1. hexagonal Hg3AsS4Cl (No. 186): r²SCAN+rVV10 net spin moment 0.00 μ_B/atom
2. tetragonal LiMgCuAl (No. 119): DFT (r2SCAN) net spin moment 0.00 μ_B/atom
3. Al4Si2C5 (P21/c): HSEsol net spin moment 0.00 μ_B/atom
4. orthorhombic WSiS4 (No. 29): HSE06+D3 net spin moment 0.00 μ_B/atom
5. hexagonal TlTa7O19 (No. 188): DFT (r2SCAN) net spin moment 0.00 μ_B/atom
6. monoclinic Ba7SrMn4O12 (No. 6): r²SCAN+U net spin moment 0.00 μ_B/atom
7. orthorhombic CaPt (No. 63): DFT (r2SCAN) net spin moment 0.00 μ_B/atom
8. monoclinic Sn3WTe5 (No. 7): HSE06+D3 net spin moment 0.00 μ_B/atom